Simulation summary

At the r2SCAN with spin-orbit coupling, self-consistent level, trigonal MnCr2VTe6 in #162 shows a self-consistent anisotropy constant K in r2SCAN of 3.64 MJ/m³ and a self-consistent anisotropy energy per magnetic atom in r2SCAN of 1.435 meV.

According to r2SCAN with spin-orbit coupling, self-consistent, orthorhombic YFeOs in #63 has a self-consistent anisotropy constant K in r2SCAN of 3.72 MJ/m³ and a self-consistent anisotropy energy per magnetic atom in r2SCAN of 1.211 meV.

According to r2SCAN with spin-orbit coupling, self-consistent, tetragonal FePt2 in #139 has a self-consistent anisotropy constant K in r2SCAN of 2.65 MJ/m³ and a self-consistent anisotropy energy per magnetic atom in r2SCAN of 0.713 meV.

At the r2SCAN with spin-orbit coupling, self-consistent level, trigonal Hf3TaFe8 in #156 shows a self-consistent anisotropy constant K in r2SCAN of -1.28 MJ/m³ and a self-consistent anisotropy energy per magnetic atom in r2SCAN of -0.171 meV.

According to r2SCAN with spin-orbit coupling, self-consistent, orthorhombic Y4Co19Ir in #65 has a self-consistent anisotropy constant K in r2SCAN of 3.46 MJ/m³ and a self-consistent anisotropy energy per magnetic atom in r2SCAN of 0.382 meV.

At the r2SCAN with spin-orbit coupling, self-consistent level, tetragonal MnFe2CoPt4 in #123 shows a self-consistent anisotropy constant K in r2SCAN of -4.12 MJ/m³ and a self-consistent anisotropy energy per magnetic atom in r2SCAN of -0.721 meV.

According to r2SCAN with spin-orbit coupling, self-consistent, orthorhombic FeCo2B in #62 has a self-consistent anisotropy constant K in r2SCAN of 0.59 MJ/m³ and a self-consistent anisotropy energy per magnetic atom in r2SCAN of 0.047 meV.

At the r2SCAN with spin-orbit coupling, self-consistent level, orthorhombic TaFe3 in #63 shows a self-consistent anisotropy constant K in r2SCAN of 4.05 MJ/m³ and a self-consistent anisotropy energy per magnetic atom in r2SCAN of 0.436 meV.

At the r2SCAN with spin-orbit coupling, self-consistent level, tetragonal FeCo4 in #87 shows a self-consistent anisotropy constant K in r2SCAN of 0.30 MJ/m³ and a self-consistent anisotropy energy per magnetic atom in r2SCAN of 0.021 meV.

At the r2SCAN with spin-orbit coupling, self-consistent level, monoclinic Fe5CoGeP2 in #6 shows a self-consistent anisotropy constant K in r2SCAN of 0.62 MJ/m³ and a self-consistent anisotropy energy per magnetic atom in r2SCAN of 0.081 meV.

At the r2SCAN with spin-orbit coupling, self-consistent level, Cr3PoTe3 in Cm shows a self-consistent anisotropy constant K in r2SCAN of 1.11 MJ/m³ and a self-consistent anisotropy energy per magnetic atom in r2SCAN of 0.413 meV.

At the r2SCAN with spin-orbit coupling, self-consistent level, tetragonal FePdPt in #99 shows a self-consistent anisotropy constant K in r2SCAN of 3.19 MJ/m³ and a self-consistent anisotropy energy per magnetic atom in r2SCAN of 0.851 meV.